DFT results

Calculations on a single Mo adatom on Cu(100) under 1.5% of biaxial tension with transition-state theory on RPBE with r2SCAN+rVV10's prefactor (remark: not checked against measurements) yield a jump rate per path along the easiest diffusion direction at 25 °C of 27000 s⁻¹, a jump rate per path along the easiest diffusion direction at 100 °C of 1.1e+06 s⁻¹, a jump rate per path along the easiest diffusion direction at 250 °C of 7.4e+07 s⁻¹ and a jump rate per path along the easiest diffusion direction at 400 °C of 7.7e+08 s⁻¹.

With transition-state theory on PBEsol with r2SCAN+rVV10's prefactor, we obtain for a single Co adatom on Ru(0001) with a quarter monolayer of S (remark: not checked against measurements; the added element's arrangement is assumed) a jump rate per path along the easiest diffusion direction at 25 °C of 460000 s⁻¹, a jump rate per path along the easiest diffusion direction at 100 °C of 1.1e+07 s⁻¹, a jump rate per path along the easiest diffusion direction at 250 °C of 4.1e+08 s⁻¹ and a jump rate per path along the easiest diffusion direction at 400 °C of 3e+09 s⁻¹.

Calculations on an isolated Ru adatom on Mo(110) with 25% Ni in the top layer with transition-state theory on PBEsol with r2SCAN+rVV10's prefactor (remark: not checked against measurements; the added element's arrangement is assumed) yield a jump rate per path along the easiest diffusion direction at 25 °C of 0.036 s⁻¹, a jump rate per path along the easiest diffusion direction at 100 °C of 21 s⁻¹, a jump rate per path along the easiest diffusion direction at 250 °C of 31000 s⁻¹ and a jump rate per path along the easiest diffusion direction at 400 °C of 1.8e+06 s⁻¹.

With transition-state theory on rev-vdW-DF2 with r2SCAN+rVV10's prefactor, we obtain for an isolated Pt adatom on clean β-Si₃N₄(0001) (remark: the same calculation in r2SCAN+rVV10 missed its lab check on barriers; the surface is metastable, as it has a lower form) a jump rate per path along the easiest diffusion direction at 25 °C of 1.8e-25 s⁻¹, a jump rate per path along the easiest diffusion direction at 100 °C of 5.6e-18 s⁻¹, a jump rate per path along the easiest diffusion direction at 250 °C of 2e-09 s⁻¹ and a jump rate per path along the easiest diffusion direction at 400 °C of 0.00011 s⁻¹.

With transition-state theory on r2SCAN+rVV10, we obtain for a F monomer on Ir(111) (remark: this method missed its lab check on barriers) a jump rate per path along the easiest diffusion direction at 25 °C of 1.3e+08 s⁻¹, a jump rate per path along the easiest diffusion direction at 100 °C of 9.9e+08 s⁻¹, a jump rate per path along the easiest diffusion direction at 250 °C of 1e+10 s⁻¹ and a jump rate per path along the easiest diffusion direction at 400 °C of 3.9e+10 s⁻¹.

Calculations on an adsorbed Ir monomer on compressively strained Ta(110) (3%, biaxial) with transition-state theory on r2SCAN+rVV10 (remark: not checked against measurements) yield a jump rate per path along the easiest diffusion direction at 25 °C of 0.23 s⁻¹, a jump rate per path along the easiest diffusion direction at 100 °C of 84 s⁻¹, a jump rate per path along the easiest diffusion direction at 250 °C of 71000 s⁻¹ and a jump rate per path along the easiest diffusion direction at 400 °C of 2.9e+06 s⁻¹.

With transition-state theory on r2SCAN+rVV10 with PBEsol's prefactor, we obtain for a Mo monomer on Rh(110) (remark: this method missed its lab check on barriers; the adatom is metastable, as it's lower once it enters or rearranges the surface; the slab's magnetism may be an artefact) a jump rate per path along the easiest diffusion direction at 25 °C of 1.8e+06 s⁻¹, a jump rate per path along the easiest diffusion direction at 100 °C of 3e+07 s⁻¹, a jump rate per path along the easiest diffusion direction at 250 °C of 7.2e+08 s⁻¹ and a jump rate per path along the easiest diffusion direction at 400 °C of 4.2e+09 s⁻¹.

Calculations on a single Mo adatom on one layer of pseudomorphic Cu on Co(0001) with transition-state theory on RPBE (remark: not checked against measurements; the added element's arrangement is assumed; only a scale, as the barrier is under 3 kT) yield a jump rate per path along the easiest diffusion direction at 25 °C of 6.4e+11 s⁻¹, a jump rate per path along the easiest diffusion direction at 100 °C of 7.3e+11 s⁻¹, a jump rate per path along the easiest diffusion direction at 250 °C of 8.5e+11 s⁻¹ and a jump rate per path along the easiest diffusion direction at 400 °C of 9.2e+11 s⁻¹.